Relaxed structures from a DFT study of the ligand transfer F* + SiCl4 → Cl* + SiFCl3, which hands Cl to a top Hf atom (originally bonded to 6 F; already with 2 Cl in place of as many F) on HfF4(100)

They can include metastable forms and reference structures, such as a clean host or a free molecule. Learned potentials proposed many of the starting structures, and made any amorphous part.

A slab (Cl6F126Hf32Si), relaxed in r2SCAN+rVV10 with the first 54 atoms held:
165
Lattice="12.5099 0 0 -3.1301 12.1119 0 0 0 32.5" pbc="T T F"
F 6.862 3.337 6
F -0.847 4.198 6.009
F -0.958 9.393 6
F 3.844 10.254 6.009
F 12.185 1.041 6.611
F 3.534 3.062 6.595
F 4.365 7.097 6.611
F 8.224 9.118 6.595
F 9.27 5.714 6.898
F 1.45 11.769 6.898
F 7.005 0.626 7.086
F -0.815 6.682 7.086
F 9.272 3.13 7.294
F 1.452 9.186 7.294
Hf 7.364 2.529 7.61
Hf 10.753 4.718 7.566
Hf -0.456 8.585 7.61
Hf 2.933 10.774 7.566
F 1.586 2.205 8.095
F 6.276 8.261 8.095
F 4.196 5.037 8.199
F 8.885 11.093 8.199
F 5.468 2.561 8.308
F 10.158 8.617 8.308
F 11.482 2.902 8.389
F 3.661 8.958 8.389
Hf -0.117 1.059 8.47
Hf 3.429 3.119 8.461
Hf 4.573 7.115 8.47
Hf 8.118 9.175 8.461
F 7.421 4.031 8.985
F -0.319 5.206 9.028
F -0.399 10.087 8.985
F 4.371 11.262 9.028
F 1.973 4.347 9.243
F 6.662 10.404 9.243
F 10.512 0.708 9.254
F 3.602 1.217 9.28
F 8.157 1.512 9.276
F 6.129 6.044 9.302
F 2.691 6.764 9.254
F 8.292 7.274 9.28
F 0.337 7.568 9.277
F -1.691 12.1 9.302
F 9.638 5.04 9.384
F 1.818 11.096 9.384
F 0.243 1.979 10.409
F 4.248 3.604 10.396
Hf 7.881 5.522 10.368
Hf 1.084 5.927 10.354
F 4.932 8.034 10.41
F 8.938 9.661 10.396
Hf 0.06 11.578 10.368
Hf 5.774 11.983 10.354
F 7.154 0.314 11.408
F 6.285 4.602 11.42
F 2.783 5.402 11.411
F -0.676 6.356 11.396
F -1.537 10.651 11.407
F 7.471 11.458 11.412
F 4.67 0.399 11.496
F 2.287 0.915 11.521
F 9.425 1.511 11.527
F 8.659 3.916 11.467
F 0.613 4.205 11.457
F 9.342 6.449 11.513
F 6.975 6.981 11.52
F 1.625 7.572 11.508
F 0.843 9.983 11.479
F 5.302 10.261 11.458
F 0.001 0.39 12.349
Hf 0.911 2.267 12.332
Hf 4.383 4.427 12.312
Hf 5.607 8.33 12.336
Hf 9.078 10.484 12.307
F 2.778 3.078 12.35
F 4.691 6.449 12.355
F 7.473 9.144 12.363
F 11.414 2.581 12.702
F 3.611 8.637 12.702
F 9.847 8.628 12.738
F 5.163 2.574 12.75
F -0.268 8.127 13.045
Hf 5.964 0.707 13.107
F 7.549 2.075 13.118
Hf 9.423 2.879 13.136
F 10.324 4.762 13.083
Hf 10.652 6.773 13.105
Hf 1.62 8.915 13.131
F 2.511 10.809 13.085
F 0.882 3.588 13.939
F 5.68 4.781 13.945
F -0.207 5.776 13.899
F -2.097 10.808 13.915
F 4.494 11.828 13.91
F 4.004 0.499 13.963
F 9.752 0.994 14.023
F 1.61 1.212 14.03
F 8.074 4.213 14.027
F 3.158 4.888 13.955
F 8.722 6.596 14.043
F 1.902 7.037 14.009
F 6.299 7.279 14.043
F 5.61 9.664 13.952
F 7.884 10.978 13.969
F 0.284 10.188 14.072
F 6.058 1.408 15.036
F -1.678 7.517 15.016
F 2.435 9.24 15.043
F 10.161 3.219 15.059
Hf 1.414 5.248 15.057
Hf 7.13 5.705 15.117
Hf 6.137 11.336 15.069
Hf -0.654 11.736 15.084
F 8.299 0.798 16.112
F 2.293 3.675 16.075
F -0.204 4.443 16.132
F 7.09 9.792 16.081
F -2.452 12.076 16.139
F 6.721 3.919 16.176
F 8.862 5.241 16.246
F 5.369 6.045 16.227
F 0.511 6.802 16.16
F -1.039 10.02 16.239
F 4.566 10.498 16.169
F 1.145 11.283 16.176
F 2.813 6.088 16.318
F 2.819 1.15 16.406
F 10.569 0.083 16.453
F 7.463 7.268 16.464
Hf 6.865 2.016 16.968
F 4.851 2.412 17.045
Hf 10.439 4.142 16.989
Hf -0.898 8.078 16.959
F 9.602 8.525 16.963
Hf 2.684 10.169 16.97
F 11.532 2.329 17.145
F 3.808 8.345 17.168
F 1.02 8.944 17.201
F 8.788 2.902 17.255
F 10.873 6.159 17.333
F 6.232 0.073 17.373
Hf 12.022 0.493 17.815
Hf 2.901 2.641 17.88
Hf 4.074 6.464 17.868
Hf 7.722 8.765 17.883
F 3.994 4.467 18.124
F 8.78 10.613 18.133
F 1.297 1.196 18.371
F 1.504 3.756 18.546
F 6.246 9.789 18.525
F 6.81 2.28 18.822
F -0.943 8.287 18.816
F 2.707 10.084 18.838
F 10.527 4.067 18.855
Cl 6.13 6.827 19.07
F 11.123 0.786 19.429
F 3.666 1.928 19.439
F 8.653 8.201 19.417
Cl 2.484 6.787 19.509
Cl 8.045 0.072 20.49
Cl 4.447 9.077 21.521
Cl 7.485 10.368 21.565
Si 5.515 10.771 21.804
Cl 5.206 11.448 23.683

A slab (Cl6F126Hf32Si), relaxed in r2SCAN+rVV10 with the first 54 atoms held:
165
Lattice="12.5099 0 0 -3.1301 12.1119 0 0 0 32.5" pbc="T T F"
F 6.862 3.337 6
F -0.847 4.198 6.009
F -0.958 9.393 6
F 3.844 10.254 6.009
F 12.185 1.041 6.611
F 3.534 3.062 6.595
F 4.365 7.097 6.611
F 8.224 9.118 6.595
F 9.27 5.714 6.898
F 1.45 11.769 6.898
F 7.005 0.626 7.086
F -0.815 6.682 7.086
F 9.272 3.13 7.294
F 1.452 9.186 7.294
Hf 7.364 2.529 7.61
Hf 10.753 4.718 7.566
Hf -0.456 8.585 7.61
Hf 2.933 10.774 7.566
F 1.586 2.205 8.095
F 6.276 8.261 8.095
F 4.196 5.037 8.199
F 8.885 11.093 8.199
F 5.468 2.561 8.308
F 10.158 8.617 8.308
F 11.482 2.902 8.389
F 3.661 8.958 8.389
Hf -0.117 1.059 8.47
Hf 3.429 3.119 8.461
Hf 4.573 7.115 8.47
Hf 8.118 9.175 8.461
F 7.421 4.031 8.985
F -0.319 5.206 9.028
F -0.399 10.087 8.985
F 4.371 11.262 9.028
F 1.973 4.347 9.243
F 6.662 10.404 9.243
F 10.512 0.708 9.254
F 3.602 1.217 9.28
F 8.157 1.512 9.276
F 6.129 6.044 9.302
F 2.691 6.764 9.254
F 8.292 7.274 9.28
F 0.337 7.568 9.277
F -1.691 12.1 9.302
F 9.638 5.04 9.384
F 1.818 11.096 9.384
F 0.243 1.979 10.409
F 4.248 3.604 10.396
Hf 7.881 5.522 10.368
Hf 1.084 5.927 10.354
F 4.932 8.034 10.41
F 8.938 9.661 10.396
Hf 0.06 11.578 10.368
Hf 5.774 11.983 10.354
F 7.153 0.311 11.409
F 6.285 4.603 11.421
F 2.784 5.403 11.411
F -0.675 6.357 11.398
F -1.535 10.651 11.407
F 7.472 11.458 11.411
F 4.668 0.397 11.498
F 2.287 0.916 11.519
F 9.426 1.51 11.528
F 8.657 3.918 11.47
F 0.613 4.206 11.457
F 9.342 6.45 11.512
F 6.975 6.98 11.521
F 1.624 7.572 11.507
F 0.843 9.981 11.475
F 5.303 10.26 11.457
F 0.001 0.39 12.348
Hf 0.911 2.267 12.331
F 2.778 3.08 12.35
Hf 4.384 4.427 12.312
Hf 5.608 8.328 12.336
Hf 9.078 10.484 12.307
F 4.692 6.448 12.355
F 7.475 9.143 12.365
F 5.162 2.574 12.749
F 11.414 2.581 12.701
F 3.611 8.636 12.702
F 9.849 8.628 12.739
Hf 5.964 0.708 13.109
F 7.548 2.076 13.11
Hf 9.422 2.88 13.139
F 10.321 4.762 13.083
Hf 10.65 6.772 13.107
F -0.268 8.124 13.053
Hf 1.618 8.915 13.127
F 2.512 10.809 13.085
F 0.882 3.588 13.938
F 5.682 4.78 13.949
F -0.208 5.773 13.899
F 5.608 9.666 13.947
F -2.1 10.809 13.914
F 4.492 11.83 13.914
F 4.01 0.502 13.969
F 9.748 0.997 14.026
F 1.616 1.213 14.025
F 8.075 4.204 14.043
F 3.161 4.89 13.955
F 8.714 6.592 14.039
F 1.905 7.033 14.004
F 6.293 7.278 14.048
F 7.881 10.982 13.965
F 0.281 10.195 14.059
F 6.065 1.42 15.036
F -1.686 7.509 15.019
F 2.423 9.237 15.041
F 10.173 3.221 15.058
Hf 1.415 5.248 15.054
Hf 7.128 5.706 15.126
Hf 6.136 11.333 15.068
Hf -0.654 11.735 15.082
F 8.303 0.791 16.121
F 2.304 3.669 16.061
F -0.195 4.442 16.135
F 0.512 6.81 16.15
F 7.093 9.786 16.068
F -2.445 12.087 16.133
F 6.724 3.926 16.199
F 8.871 5.249 16.246
F 5.366 6.042 16.241
F -1.049 10.01 16.228
F 4.566 10.489 16.162
F 1.131 11.272 16.177
F 2.804 6.083 16.329
F 10.577 0.08 16.442
F 2.827 1.153 16.406
F 7.458 7.266 16.473
Hf 6.874 2.012 16.974
Hf 10.444 4.145 16.988
Hf -0.897 8.076 16.962
F 9.599 8.496 16.977
Hf 2.682 10.165 16.965
F 4.864 2.416 17.069
F 11.527 2.33 17.153
F 8.79 2.907 17.247
F 3.8 8.337 17.152
F 1.018 8.946 17.214
F 6.22 0.064 17.346
F 10.887 6.154 17.342
Hf 12.024 0.492 17.81
Hf 2.9 2.645 17.873
Hf 4.065 6.466 17.876
Hf 7.722 8.783 17.883
F 3.989 4.469 18.13
F 8.827 10.611 18.096
F 1.292 1.207 18.368
F 1.494 3.766 18.515
F 6.294 9.876 18.519
F 6.858 2.189 18.837
F -0.945 8.286 18.819
F 2.744 10.08 18.833
F 10.52 4.066 18.855
Cl 6.11 6.912 19.078
F 11.107 0.732 19.423
F 3.651 1.897 19.426
Cl 2.494 6.807 19.526
F 8.626 8.274 19.452
Cl 5.343 4.119 21.221
Cl 2.108 3.689 21.747
Si 3.96 3.323 22.476
Cl 4.262 1.337 22.651
Cl 4.147 4.2 24.287

A slab (Cl6F126Hf32Si), relaxed in r2SCAN+rVV10 with the first 54 atoms held:
165
Lattice="12.5099 0 0 -3.1301 12.1119 0 0 0 32.5" pbc="T T F"
F 6.862 3.337 6
F -0.847 4.198 6.009
F -0.958 9.393 6
F 3.844 10.254 6.009
F 12.185 1.041 6.611
F 3.534 3.062 6.595
F 4.365 7.097 6.611
F 8.224 9.118 6.595
F 9.27 5.714 6.898
F 1.45 11.769 6.898
F 7.005 0.626 7.086
F -0.815 6.682 7.086
F 9.272 3.13 7.294
F 1.452 9.186 7.294
Hf 7.364 2.529 7.61
Hf 10.753 4.718 7.566
Hf -0.456 8.585 7.61
Hf 2.933 10.774 7.566
F 1.586 2.205 8.095
F 6.276 8.261 8.095
F 4.196 5.037 8.199
F 8.885 11.093 8.199
F 5.468 2.561 8.308
F 10.158 8.617 8.308
F 11.482 2.902 8.389
F 3.661 8.958 8.389
Hf -0.117 1.059 8.47
Hf 3.429 3.119 8.461
Hf 4.573 7.115 8.47
Hf 8.118 9.175 8.461
F 7.421 4.031 8.985
F -0.319 5.206 9.028
F -0.399 10.087 8.985
F 4.371 11.262 9.028
F 1.973 4.347 9.243
F 6.662 10.404 9.243
F 10.512 0.708 9.254
F 3.602 1.217 9.28
F 8.157 1.512 9.276
F 6.129 6.044 9.302
F 2.691 6.764 9.254
F 8.292 7.274 9.28
F 0.337 7.568 9.277
F -1.691 12.1 9.302
F 9.638 5.04 9.384
F 1.818 11.096 9.384
F 0.243 1.979 10.409
F 4.248 3.604 10.396
Hf 7.881 5.522 10.368
Hf 1.084 5.927 10.354
F 4.932 8.034 10.41
F 8.938 9.661 10.396
Hf 0.06 11.578 10.368
Hf 5.774 11.983 10.354
F 7.154 0.312 11.409
F 6.286 4.602 11.421
F 2.784 5.403 11.41
F -0.676 6.357 11.397
F -1.536 10.652 11.407
F 7.471 11.458 11.411
F 4.668 0.398 11.498
F 2.287 0.916 11.519
F 9.425 1.51 11.528
F 8.658 3.918 11.47
F 0.613 4.206 11.457
F 9.342 6.449 11.513
F 6.976 6.98 11.521
F 1.625 7.572 11.508
F 0.843 9.981 11.475
F 5.303 10.26 11.458
F 0.001 0.39 12.348
Hf 0.911 2.267 12.331
Hf 4.384 4.427 12.312
Hf 5.608 8.328 12.336
Hf 9.078 10.484 12.307
F 2.778 3.079 12.351
F 4.693 6.448 12.354
F 7.474 9.143 12.365
F 5.163 2.574 12.75
F 11.413 2.581 12.701
F 3.611 8.635 12.703
F 9.848 8.628 12.739
F -0.269 8.125 13.05
Hf 5.964 0.708 13.109
F 7.548 2.076 13.111
Hf 9.422 2.88 13.139
F 10.321 4.762 13.086
Hf 10.65 6.773 13.107
Hf 1.619 8.915 13.127
F 2.512 10.809 13.084
F 0.881 3.588 13.937
F -0.206 5.774 13.897
F 5.609 9.666 13.948
F -2.1 10.808 13.914
F 4.492 11.83 13.915
F 4.01 0.5 13.968
F 9.749 0.995 14.025
F 1.615 1.212 14.025
F 8.073 4.206 14.04
F 5.68 4.78 13.95
F 3.159 4.893 13.952
F 8.715 6.594 14.041
F 1.904 7.037 14.006
F 6.294 7.278 14.049
F 7.882 10.981 13.966
F 0.282 10.193 14.062
F 6.065 1.418 15.036
F -1.684 7.509 15.019
F 2.426 9.239 15.041
F 10.168 3.219 15.059
Hf 1.415 5.249 15.053
Hf 7.129 5.706 15.126
Hf 6.136 11.334 15.069
Hf -0.654 11.734 15.082
F 8.303 0.793 16.121
F 2.308 3.669 16.053
F -0.197 4.441 16.132
F 7.093 9.785 16.069
F -2.445 12.084 16.133
F 6.725 3.925 16.197
F 8.87 5.247 16.247
F 5.367 6.042 16.243
F 0.512 6.808 16.152
F -1.048 10.01 16.229
F 4.567 10.49 16.165
F 1.131 11.274 16.179
F 2.805 6.083 16.328
F 10.575 0.078 16.446
F 2.825 1.153 16.402
F 7.459 7.266 16.474
Hf 6.873 2.013 16.976
Hf 10.444 4.143 16.989
Hf -0.897 8.075 16.963
F 9.6 8.498 16.976
Hf 2.682 10.166 16.966
F 11.528 2.328 17.148
F 4.862 2.416 17.06
F 3.799 8.337 17.155
F 1.019 8.945 17.213
F 8.79 2.908 17.254
F 10.886 6.154 17.341
F 6.222 0.065 17.35
Hf 12.024 0.492 17.811
Hf 2.899 2.645 17.866
Hf 4.064 6.464 17.877
Hf 7.723 8.783 17.883
F 3.989 4.467 18.123
F 8.826 10.611 18.1
F 1.294 1.207 18.366
F 1.491 3.767 18.499
F 6.295 9.874 18.522
F 6.847 2.202 18.838
F -0.945 8.286 18.819
F 2.741 10.081 18.834
F 10.533 4.063 18.855
Cl 6.109 6.913 19.079
F 11.116 0.741 19.427
F 3.656 1.897 19.418
F 8.628 8.268 19.45
Cl 2.491 6.801 19.527
Cl 5.218 4.177 21.243
Cl 1.989 3.607 21.698
Si 3.838 3.335 22.474
Cl 4.226 1.367 22.679
Cl 3.94 4.242 24.277

A slab (Cl3F125Hf32), relaxed in r2SCAN+rVV10 with the first 54 atoms held:
160
Lattice="12.5099 0 0 -3.1301 12.1119 0 0 0 32.5" pbc="T T F"
F 6.862 3.337 6
F -0.847 4.198 6.009
F -0.958 9.393 6
F 3.844 10.254 6.009
F 12.185 1.041 6.611
F 3.534 3.062 6.595
F 4.365 7.097 6.611
F 8.224 9.118 6.595
F 9.27 5.714 6.898
F 1.45 11.769 6.898
F 7.005 0.626 7.086
F -0.815 6.682 7.086
F 9.272 3.13 7.294
F 1.452 9.186 7.294
Hf 7.364 2.529 7.61
Hf 10.753 4.718 7.566
Hf -0.456 8.585 7.61
Hf 2.933 10.774 7.566
F 1.586 2.205 8.095
F 6.276 8.261 8.095
F 4.196 5.037 8.199
F 8.885 11.093 8.199
F 5.468 2.561 8.308
F 10.158 8.617 8.308
F 11.482 2.902 8.389
F 3.661 8.958 8.389
Hf -0.117 1.059 8.47
Hf 3.429 3.119 8.461
Hf 4.573 7.115 8.47
Hf 8.118 9.175 8.461
F 7.421 4.031 8.985
F -0.319 5.206 9.028
F -0.399 10.087 8.985
F 4.371 11.262 9.028
F 1.973 4.347 9.243
F 6.662 10.404 9.243
F 10.512 0.708 9.254
F 3.602 1.217 9.28
F 8.157 1.512 9.276
F 6.129 6.044 9.302
F 2.691 6.764 9.254
F 8.292 7.274 9.28
F 0.337 7.568 9.277
F -1.691 12.1 9.302
F 9.638 5.04 9.384
F 1.818 11.096 9.384
F 0.243 1.979 10.409
F 4.248 3.604 10.396
Hf 7.881 5.522 10.368
Hf 1.084 5.927 10.354
F 4.932 8.034 10.41
F 8.938 9.661 10.396
Hf 0.06 11.578 10.368
Hf 5.774 11.983 10.354
F 7.167 0.307 11.439
F 6.281 4.596 11.417
F 2.778 5.4 11.433
F -0.676 6.354 11.401
F 0.843 9.951 11.421
F -1.529 10.655 11.425
F 7.477 11.464 11.396
F 4.664 0.411 11.495
F 2.283 0.917 11.517
F 9.422 1.529 11.511
F 8.668 3.929 11.471
F 0.604 4.203 11.461
F 9.337 6.439 11.536
F 6.968 6.968 11.521
F 1.634 7.559 11.5
F 5.306 10.26 11.45
Hf 0.906 2.266 12.335
F 2.772 3.083 12.342
Hf 4.39 4.432 12.326
Hf 5.61 8.327 12.334
F 7.477 9.13 12.337
Hf 9.073 10.48 12.299
F 0.001 0.39 12.351
F 4.685 6.453 12.372
F 11.407 2.572 12.74
F 3.612 8.628 12.691
F 9.864 8.628 12.748
F 5.148 2.582 12.762
F 2.518 10.808 13.002
Hf 5.951 0.718 13.115
F 7.528 2.095 13.105
Hf 9.401 2.893 13.142
F 10.34 4.758 13.126
Hf 10.66 6.765 13.119
F -0.252 8.106 13.057
Hf 1.621 8.915 13.087
F 5.693 4.819 13.949
F -0.17 5.764 13.906
F 5.579 9.698 13.917
F 0.243 10.245 13.915
F -2.165 10.815 13.95
F 7.84 10.963 13.908
F 4.054 0.498 13.992
F 9.667 0.967 13.957
F 1.65 1.192 14.017
F 0.898 3.57 13.957
F 8.073 4.264 14.019
F 3.167 4.819 14.019
F 1.931 7.022 14.033
F 6.33 7.319 14.048
F 4.389 11.843 14.037
F 8.745 6.637 14.091
F 6.068 1.524 15.049
F -1.611 7.459 15.03
F 2.355 9.285 14.973
Hf 6.125 11.343 15.048
F 10.072 3.158 15.097
Hf 1.426 5.232 15.083
Hf -0.647 11.693 15.054
Hf 7.137 5.758 15.178
F 7.095 9.786 16.017
F -0.266 4.384 16.128
F -1.062 9.912 16.113
F 1.082 11.169 16.149
F 0.821 0.04 16.221
F 10.767 0.101 16.152
F 8.389 0.787 16.208
F 2.069 3.57 16.214
F 6.738 3.926 16.157
F 5.344 6.119 16.178
F 0.572 6.751 16.227
F 4.61 10.447 16.21
F 3.017 1.125 16.344
F 8.878 5.256 16.268
F 2.857 5.895 16.405
F 7.445 7.3 16.598
F 3.535 8.217 16.948
F 9.592 8.369 16.894
Hf 2.685 10.109 16.931
Hf 6.906 2.013 16.964
Hf 10.413 4.114 17.027
Hf -0.871 8.035 16.971
F 6.168 0.065 17.18
F 4.877 2.577 17.151
F 11.293 2.222 17.291
F 0.984 8.937 17.261
F 8.719 2.949 17.36
F 10.922 6.125 17.36
Hf 11.963 0.333 17.815
Hf 2.976 2.528 17.806
Hf 7.901 9.021 17.823
Hf 4.166 6.452 17.94
F 9.514 10.525 18.014
F 1.151 1.648 18.133
F 3.261 4.415 18.346
F 7.259 10.979 18.271
Cl 5.623 8.51 18.72
F 6.812 1.969 18.83
F -1.038 8.307 18.813
F 2.794 10.128 18.797
F 10.554 4.114 18.895
Cl 5.936 5.272 18.99
F 3.503 1.708 19.405
F 8.537 8.295 19.424
F 11.728 0.699 19.634
Cl 2.634 6.987 19.604
